DFT results

orthorhombic TaNbPt2 [Cmmm] by r2SCAN meta-GGA -> states at Fermi level with spin-orbit coupling 0.53 per eV per atom, cohesive energy with spin-orbit coupling 6.74 eV/atom
tetragonal Ca2Pd3AgSb4 [P-4m2] by r2SCAN meta-GGA -> states at the Fermi level 0.31 per eV per atom
monoclinic Au8GaGe2 [P2/m] by r2SCAN meta-GGA -> unscreened plasma energy of free electrons 6.07 eV, least unscreened plasma energy over polarisations 5.85 eV, lowest plasmon 11.18 eV, plasmonic quality −ε1/ε2 at 633 nm 1.1, sunlight absorbed by an opaque piece 26 %, daylight through a 10 nm film 25 %
Mg3Si2 [C2/c] by r2SCAN meta-GGA -> mean interband ε2 from 800 to 2500 nm 19
tetragonal CaScAs [I4/mmm] by r2SCAN meta-GGA -> quadrupole coupling size (Sc) 21.0 MHz, highest NQR line (Sc) 4.38 MHz, field gradient Vzz (As) -0.87 ×10²¹ V/m², field gradient's asymmetry (As) 0.00, quadrupole coupling size (As) 6.52 MHz, highest NQR line (As) 3.26 MHz
tetragonal Mg5Ag4Ga4 [I4/m] by r2SCAN meta-GGA -> mean Bader charge (Mg) 1.50 e, mean Bader charge (Ag) -1.69 e, mean Bader charge (Ga) -0.18 e
trigonal Nb3SeIBr3Cl3 [P3m1] by r2SCAN+rVV10 -> energy above hull 0.0 meV/atom, cohesive energy 4.29 eV/atom, density 4.90 g/cm³, formation energy with spin-orbit coupling -1.299 eV/atom
tetragonal Ni4Cu [I4/m] by r2SCAN meta-GGA -> interband ε2 (0.5 eV) 105, interband ε2 (0.75 eV) 74, interband ε2 (1 eV) 42, interband ε2 (1.25 eV) 35, interband ε2 (1.5 eV) 27, interband ε2 (2 eV) 19
rhombohedral YPd4Al3 [R-3m] by r2SCAN meta-GGA -> elastic constant (C11) 227 GPa, elastic constant (C12) 97.8 GPa, elastic constant (C13) 90.1 GPa, elastic constant (C33) 133 GPa, elastic constant (C44) 52.8 GPa, elastic constant (C14) -5.8 GPa
trigonal HgVAsO6 [P312] by r2SCAN meta-GGA -> mean Bader basin volume (Hg) 17.6 Å³, mean Bader basin volume (V) 6.2 Å³, mean Bader basin volume (As) 5.8 Å³, mean Bader basin volume (O) 12.4 Å³
rhombohedral Rh4CuGe2 [R-3m] by r2SCAN meta-GGA -> nearest neighbours (Rh–Ge) 2.46 Å, nearest neighbours (Rh–Cu) 2.53 Å
Ti4Mn3Pt [Pmmm] by r2SCAN meta-GGA -> states at Fermi level with spin-orbit coupling 0.46 per eV per atom, cohesive energy with spin-orbit coupling 4.55 eV/atom
monoclinic Rb3UI2Br6 [C2/m] by r2SCAN+U shifted to the HSE06 gap -> calculated onset above band gap 0.05 eV, onset of direct absorption at 10 per μm 1.61 eV, direct absorption at 589 nm 12 per μm, efficiency of an ideal solar cell 0.5 μm thick by direct absorption 26.6 %
triclinic Cr7TiO12 [P1] by r2SCAN+U -> bulk modulus 228 GPa
tetragonal Pd4Au5Zn [P4/mmm] by r2SCAN meta-GGA -> electrons per atom (filled shells, Pd 4d) 9.4, band centre from the Fermi level (filled shells, Pd 4d) -2.02 eV, electrons per atom (filled shells, Au 5d) 9.7, band centre from the Fermi level (filled shells, Au 5d) -4.19 eV, electrons per atom (filled shells, Zn 3d) 10, band centre from the Fermi level (filled shells, Zn 3d) -7.89 eV
rhombohedral Sr2N [R-3m] by r2SCAN+rVV10 -> absorption of a small sphere in water (400 to 700 nm) 13 μm²/μm³, absorption of a small sphere in water (700 to 1350 nm) 14 μm²/μm³
BaMgSn6 [P4/mmm] by r2SCAN meta-GGA -> quadrupole coupling size (Mg) 0.385 MHz, highest NQR line (Mg) 0.116 MHz
orthorhombic Fe3OF5 [Cmmm] by r2SCAN+U shifted to the HSE06 gap -> refractive index at 589 nm (along a) 1.81, refractive index at 589 nm (along b) 1.79, refractive index at 589 nm (along c) 1.97
tetragonal Sc4MnPt5 [P4/mmm] by r2SCAN meta-GGA -> mean Bader charge (Sc) 1.68 e, mean Bader charge (Mn) 0.97 e, mean Bader charge (Pt) -1.54 e
tetragonal BaAu2GaGe [P4/nmm] by r2SCAN meta-GGA -> unscreened plasma energy of free electrons 4.40 eV, least unscreened plasma energy over polarisations 2.47 eV, lowest plasmon 11.08 eV, plasmonic quality −ε1/ε2 at 633 nm 0.41, sunlight absorbed by an opaque piece 35 %, daylight through a 10 nm film 26 %
orthorhombic CaMg5Sn2 [Immm] by r2SCAN meta-GGA -> states at Fermi level with spin-orbit coupling 0.34 per eV per atom
tetragonal Ce2CoIn8 [P4/mmm] by r2SCAN meta-GGA -> states at the Fermi level 0.51 per eV per atom
rhombohedral BiMg2ScO6 [R3] by r2SCAN meta-GGA -> mean electron mass 0.65 m_e
orthorhombic Pb2HgNpO8 [Cmmm] by r2SCAN shifted to the HSE06 gap -> refractive index at 589 nm (along a) 2.96, refractive index at 589 nm (along b) 2.45, refractive index at 589 nm (along c) 2.67
monoclinic BiGaTe3 [P2_1/m] by r2SCAN+rVV10 -> calculated least direct gap 0.19 eV, calculated band gap with spin-orbit coupling 0.00 eV
hexagonal Ti5Sb3P [P6_3/mcm] by r2SCAN meta-GGA -> field gradient Vzz (Sb) 13.5 ×10²¹ V/m², field gradient's asymmetry (Sb) 0.75, quadrupole coupling size (Sb) 177 MHz, highest NQR line (Sb) 48.8 MHz, field gradient Vzz (P) 4.89 ×10²¹ V/m², field gradient's asymmetry (P) 0.00
monoclinic AgHg(CO3)2 [C2/c] by r2SCAN shifted to the HSE06 gap -> refractive index at 589 nm (at 4° from c) 1.64, refractive index at 589 nm (along b) 2.02, refractive index at 589 nm (nearly perpendicular to the bc plane) 1.91
YMn2Si2C [P4/mmm] by r2SCAN meta-GGA -> log moment slope with log volume 1.87, hydrostatic bulk modulus 124 GPa
orthorhombic HfZr2Cu3Al3 [Amm2] by r2SCAN meta-GGA -> plasma frequency 1.88 eV, rms Fermi velocity 2.65 ×10⁵ m/s, resistivity times mean free path 39.2 ×10⁻¹⁶ Ω m², lowest plasma frequency 1.85 eV, highest plasma frequency 1.94 eV, resistivity times mean free path along best axis 38.1 ×10⁻¹⁶ Ω m²
orthorhombic Hf2FeB2 [Cmmm] by r2SCAN meta-GGA -> volume 12.3 Å³/atom
monoclinic C4H8CuN2O6 [P2_1/c] by r2SCAN+rVV10 -> bulk modulus 20 GPa
tetragonal Mn2FeGe5 [P-4n2] by r2SCAN meta-GGA -> electrons per atom (filled shells, Mn 3d) 5.9, band centre from the Fermi level (filled shells, Mn 3d) -2.51 eV, electrons per atom (filled shells, Fe 3d) 6.9, band centre from the Fermi level (filled shells, Fe 3d) -2.75 eV, electrons per atom (filled shells, Ge 4s) 1.5, band centre from the Fermi level (filled shells, Ge 4s) -8.93 eV